Nb2PdAl3 (space group P63/mmc)
functional: MACE-MPA-0 (machine-learned potential)
bulk modulus B0: 160 GPa

Cr3Fe (space group R-3m)
functional: MEAM (force field)
bulk modulus B0: 199 GPa

intermetallic V3Mo2Pd (space group No. 123)
functional: PET-OMat-S (machine-learned potential)
bulk modulus B0: 197 GPa

Y2Sc5N7 (yttrium scandium nitride) (space group No. 12)
functional: PET-MAD-S 1.6 (machine-learned potential)
bulk modulus B0: 172 GPa

intermetallic MnPd8 (space group No. 139)
functional: SevenNet-0 (machine-learned potential)
bulk modulus B0: 139 GPa

TiNb7Al4C4 (titanium niobium aluminum carbide) (space group No. 156)
functional: PBEsol
bulk modulus B0: 177 GPa

Cd4ZnHgTe6 (space group P1)
functional: Stillinger-Weber (force field)
bulk modulus B0: 44 GPa

InGa3N2As2 (space group P3m1)
functional: PBEsol
bulk modulus B0: 88 GPa

Pt3Te8 (platinum telluride) (space group No. 148)
functional: MACE-MPA-0 (machine-learned potential)
bulk modulus B0: 44 GPa

intermetallic Ba6Sr2Pd (space group No. 225)
functional: SevenNet-l3i5 (machine-learned potential)
bulk modulus B0: 27 GPa

NbV3O10 (niobium vanadium oxide) (space group No. 6)
functional: rVV10
bulk modulus B0: 99 GPa

HgZnMg2Si4As8 (space group No. 6)
functional: PBEsol
bulk modulus B0: 59 GPa

Mg2Pd5Ag3Au2 (space group Cm)
functional: EAM (force field)
bulk modulus B0: 119 GPa

Fe3Co2PtNi6 (space group P3m1)
functional: MACE-MPA-0 (machine-learned potential)
bulk modulus B0: 181 GPa

intermetallic V5Cr3 (space group No. 123)
functional: SevenNet-l3i5 (machine-learned potential)
bulk modulus B0: 232 GPa

InAgSiSe4 (space group No. 82)
functional: PET-OMat-S+D3(BJ) (machine-learned potential)
bulk modulus B0: 36 GPa

intermetallic Ca2CuAl3 (space group No. 194)
functional: SevenNet-l3i5 (machine-learned potential)
bulk modulus B0: 58 GPa

Ba2CuAsO (space group P21/m)
functional: HSE06
bulk modulus B0: 52 GPa

Zr2PdGe2 (zirconium palladium germanide) (space group No. 127)
functional: PBEsol
bulk modulus B0: 152 GPa

intermetallic RuRh2NiAl4 (space group No. 99)
functional: PBEsol
bulk modulus B0: 203 GPa

intermetallic TiCo2Ni3Al4 (space group No. 99)
functional: PET-OMat-S (machine-learned potential)
bulk modulus B0: 163 GPa

RbLuO2 (rubidium lutetium oxide) (space group No. 194)
functional: MACE-MPA-0 (machine-learned potential)
bulk modulus B0: 83 GPa

Cd3ZnHg2S2Se4 (space group No. 1)
functional: Stillinger-Weber (force field)
bulk modulus B0: 59 GPa

Cd2Zn4STe5 (space group Cm)
functional: PET-OMat-S (machine-learned potential)
bulk modulus B0: 42 GPa

TaSnS4 (tantalum tin sulfide) (space group No. 11)
functional: rVV10
bulk modulus B0: 40 GPa

ZrAg3NaSeS3 (space group No. 160)
functional: MACE-MPA-0 (machine-learned potential)
bulk modulus B0: 32 GPa

VHf6CN6 (space group No. 139)
functional: PBEsol
bulk modulus B0: 279 GPa

Pd2PtB2 (palladium platinum boride) (space group No. 5)
functional: PET-OMAD-S (machine-learned potential)
bulk modulus B0: 213 GPa

SnGe2SiS8 (space group No. 3)
functional: PBEsol
bulk modulus B0: 20 GPa

Ni2MnFe (space group C2)
functional: SevenNet-0 (machine-learned potential)
bulk modulus B0: 100 GPa

intermetallic Ta2W5 (space group No. 166)
functional: EAM (force field)
bulk modulus B0: 269 GPa

Ti4PdS8 (titanium palladium sulfide) (space group No. 119)
functional: PBEsol
bulk modulus B0: 78 GPa